## Zn$_{3}$CdSe$_{4}$ (I-42m)
MACE-MPA-0+D3(BJ) (machine-learned potential) results
remark: doubtful: the cell and its end members may not have kept one structure
energy of mixing ΔE$_{mix}$ (reference states: ZnSe and CdSe, both in space group P4/nmm): 19.40 meV atom⁻¹